DFT results

| compound | case | theory | remark | result |
|---|---|---|---|---|
| reaction HCOOH* → HCO* + OH* on Ru(0001) precovered with 1.3 PhEt per nm² | 1.59 nm² cell, PhEt: ethylbenzene | optB88-vdW//rev-vdW-DF2 | the same calculation in rev-vdW-DF2 missed its lab check on clean surfaces' barriers | activation energy from the adsorbed reactant 0.17 eV |
| reaction Mo(PhEt)2* → Mo(cyclo[C(CHCH3)CHCHCHCHCH])(PhEt)* + H* on Mo(110) | PhEt: ethylbenzene | rev-vdW-DF2 | this method missed its lab check | activation energy from the adsorbed reactant 0.38 eV; saddle-point energy with respect to the gaseous reactant -1.82 eV |
| the reaction SiI3OH* → SiI3* + OH* on Si-terminated tetragonal MoSi2(112) | - | optB88-vdW//rev-vdW-DF2 | the same calculation in rev-vdW-DF2 missed its lab check; only an estimate, as no saddle converged; further bonds break past the saddle | activation energy from the adsorbed reactant 0.05 eV; saddle-point energy with respect to the gaseous reactant -0.88 eV |
| bond-scission step SiCl3N(C(CH3)(NCH(CH3)2))(CH(CH3)2)(ad) → Cl(ad) + SiCl2N(C(CH3)(NCH(CH3)2))(CH(CH3)2)(ad) on the Si-terminated (111) facet of NiSi2 | - | r2SCAN+rVV10//rev-vdW-DF2 | the same calculation in rev-vdW-DF2 missed its lab check; a lower, chelated state may have been missed; the saddle is mainly another motion than the bond's breaking | activation energy from the adsorbed reactant 0.72 eV |